Computed values

Compound  Space group  System  Method  Atomic volume [Å^3/atom]
MgHfZr  P2/m  1/1 superlattice  DFT-r2SCAN  23.0
NbMoW6  Pmmm  1 + 1 superlattice  PET-OMat-S (machine-learned potential)  16.3
HfBiSb  P4/nmm  1/1 superlattice  DFT-PBEsol  25.2
MoMnCoGa  F-43m  -  MACE-MPA-0 (machine-learned potential)  12.8
MoMnFeGa  F-43m  -  DFT-PBEsol  12.2
Ba<sub>2</sub>AgIrS<sub>4</sub>  C2/m  1/1 superlattice  r2SCAN+rVV10  25.3
Ca4CdSn2  R-3m  -  MACE-MPA-0 (machine-learned potential)  31.4
CrB-type YGe  Cmcm  -  DFT-r2SCAN  22.7